DFT results

Within PBEsol + Boltzmann transport with a constant mean free path, Zr5Sn3C [P63/mcm] (r2SCAN structure) (remark: the same calculation in r2SCAN missed its lab check; so anisotropic that a polycrystal's value can lie far from the mean) is found to have an apparent charge-carrier density from the modulus of the mean Hall constant at 295 K of 1.55 ×10²² cm⁻³ and a Hall mobility μ_H at 295 K per nanometer of mean free path of 1.97 cm²/(V s).
Within r2SCAN+SOC + Boltzmann transport with a constant mean free path, Ag3BO3 [R32] (r2SCAN structure) (remark: the same calculation in r2SCAN missed its lab check; the lattice has imaginary phonons at 295 K in one or more functionals) is found to have an apparent charge-carrier density from the modulus of the mean Hall constant at 295 K of 0.383 ×10²² cm⁻³ and a Hall mobility μ_H at 295 K per nanometer of mean free path of 1.31 cm²/(V s).
Within PBEsol + Boltzmann transport with a constant mean free path, Ba7Al13 [P-3m1] (r2SCAN structure) (remark: the same calculation in r2SCAN missed its lab check; so anisotropic that a polycrystal's value can lie far from the mean) is found to have an apparent charge-carrier density from the modulus of the mean Hall constant at 295 K of 0.702 ×10²² cm⁻³ and a Hall mobility μ_H at 295 K per nanometer of mean free path of 2.96 cm²/(V s).
Within LAK + Boltzmann transport with a constant mean free path, NbNiTe5 [Cmcm] (r2SCAN structure, axes a < b < c) (remark: the same calculation in r2SCAN missed its lab check; without dispersion, so weakly bound layers or chains may lie too far apart; so anisotropic that a polycrystal's value can lie far from the mean) is found to have an apparent charge-carrier density from the modulus of the mean Hall constant at 295 K of 0.674 ×10²² cm⁻³ and a Hall mobility μ_H at 295 K per nanometer of mean free path of 2.43 cm²/(V s).